Simulation summary

wurtzite ZnO (P63mc), vacancy-Na pair (V_O–Na_Zn), charge state +1, C1 symmetry, close to Cs; DFT (r2SCAN); average Na–O bond length over 3 bonds to the defect Na 2.176 Å; total spin magnetic moment 0 μ_B